Simulation summary

| formula | system | theory | remark | ω_harm [cm^-1] |
|---|---|---|---|---|
| SiO2(101) (α-cristobalite, 4.9 single silanols/nm²) | band of the torsion of OH bonded to Si (one mode per cell) at the reacting site after the step Hf-O-H* + AlMe3 → Hf-O-AlMe2* + CH4 (earlier: HfCl4 binds at O-H and loses Cl as HCl, then H2O replaces the grafted group's Cl with OH, releasing HCl (three times)), slab model with a cell area of 1.6 nm² | rev-vdW-DF2 | such values missed their lab check in r2SCAN+rVV10; the product may have lower forms | 853 |